Computed values

When diffusion of the interstitial N along the Σ5 (210)[001] symmetric tilt grain boundary in L12 Al3Sc is calculated with RPBE (remark: not checked against measurements), the energy change on moving the defect from bulk Al₃Sc to the boundary (negative if energetically favourable) is -0.70 eV.